Ta2S5 in P2/m, at 3 GPa
functional: LDA
remark: doubtful: it includes the strain energy of another functional's geometry
enthalpy relative to the Cmmm phase: -0.190 meV/atom

cubic NbW in Pm-3m, at 12 GPa
functional: LDA (VWN)
remark: doubtful: it includes the strain energy of another functional's geometry
enthalpy relative to the Cmmm phase: 12.83 meV/atom